a rearranged form of fluorinated β-Ga2O3(010), with terminal F and bridging F, after replacing 0.7 O per nm² by 2 F each, 1.37 nm² cell
functional: RPBE//r2SCAN+rVV10
vacuum level offset between the modified and unmodified surfaces (modified minus unmodified), referenced to the bulk-like region of the slab: -0.04 eV

initially bare bixbyite In2O3(111), after replacing 6.8 O per nm² by 2 Br each, 1.78 nm² cell
functional: r2SCAN+rVV10
remark: a rebuilt layer, which a real surface needn't reach
vacuum level offset between the modified and unmodified surfaces (modified minus unmodified), referenced to the bulk-like region of the slab: 1.41 eV

α-cristobalite SiO2(101) with 4.9 F per nm², after adsorbing 0.6 HF per nm², 1.63 nm² cell
functional: r2SCAN+rVV10
remark: a rebuilt layer, which a real surface needn't reach
vacuum level offset between the modified and unmodified surfaces (modified minus unmodified), referenced to the bulk-like region of the slab: -0.24 eV

Si(100) 2×1 with both atoms of every dimer bearing one Cl, and F in place of 5.1 Cl per nm², 1.18 nm² cell
functional: RPBE//r2SCAN+rVV10
remark: r2SCAN+rVV10 missed its lab check on level shifts
vacuum level offset between the modified and unmodified surfaces (modified minus unmodified), referenced to the bulk-like region of the slab: 0.36 eV

originally adsorbate-free β-Si<sub>3</sub>N<sub>4</sub>(10-10) with 0.8 × 10¹⁴ N atoms/cm² each replaced by 3 Cl, 1.32 nm² cell
functional: HSE06//r2SCAN+rVV10
remark: a rebuilt layer, which a real surface needn't reach
vacuum level offset between the modified and unmodified surfaces (modified minus unmodified), referenced to the bulk-like region of the slab: -0.05 eV

initially pristine wurtzite-phase ZnO (10-10) after 1 O → 2 F exchange at 6.0 O per nm², 1.34 nm² cell
functional: RPBE//r2SCAN+rVV10
vacuum level offset between the modified and unmodified surfaces (modified minus unmodified), referenced to the bulk-like region of the slab: 1.31 eV

initially bare diamond(100), with symmetric dimers (2×1), after adsorbing 4.0 O per nm², 1.01 nm² cell
functional: rev-vdW-DF2//r2SCAN+rVV10
remark: a rebuilt layer, which a real surface needn't reach; its electronic state is in doubt; r2SCAN+rVV10 missed its lab check on level shifts; r2SCAN+rVV10's magnetism here may be an artefact
vacuum level offset between the modified and unmodified surfaces (modified minus unmodified), referenced to the bulk-like region of the slab: 0.94 eV

F-bearing a-HfO<sub>2</sub> + 3.3 HF(ads)/nm² in a rearranged geometry, 1.20 nm² cell
functional: r2SCAN+rVV10
remark: a rebuilt layer, which a real surface needn't reach; one patch of a glass that a learned potential made
vacuum level offset between the modified and unmodified surfaces (modified minus unmodified), referenced to the bulk-like region of the slab: -0.44 eV

fluorinated m-ZrO<sub>2</sub>(001), 7.5 bridging F nm⁻², after an uptake of 3.7 HF nm⁻², 1.07 nm² cell
functional: RPBE//r2SCAN+rVV10
vacuum level offset between the modified and unmodified surfaces (modified minus unmodified), referenced to the bulk-like region of the slab: 0.08 eV

initially bare Si0.5Ge0.5(100), with buckled dimers (p(2×2)), after adsorbing 4.9 HF per nm², 1.23 nm² cell
functional: rev-vdW-DF2//r2SCAN+rVV10
remark: a rebuilt layer, which a real surface needn't reach; one random arrangement of the alloy; r2SCAN+rVV10 missed its lab check on level shifts
vacuum level offset between the modified and unmodified surfaces (modified minus unmodified), referenced to the bulk-like region of the slab: 0.52 eV

GaN(0001), with NH2 on three in four of the top Ga atoms and NH3 on the rest, after replacing 2.9 NH2 per nm² by F, 1.05 nm² cell
functional: r2SCAN+rVV10
remark: the polar slab has an unscreened field
vacuum level offset between the modified and unmodified surfaces (modified minus unmodified), referenced to the bulk-like region of the slab: 0.47 eV

initially bare GaAs(110), after adsorbing 1.5 Cl per nm², 1.35 nm² cell
functional: HSE06//r2SCAN+rVV10
remark: r2SCAN+rVV10 missed its lab check on level shifts
vacuum level offset between the modified and unmodified surfaces (modified minus unmodified), referenced to the bulk-like region of the slab: 0.44 eV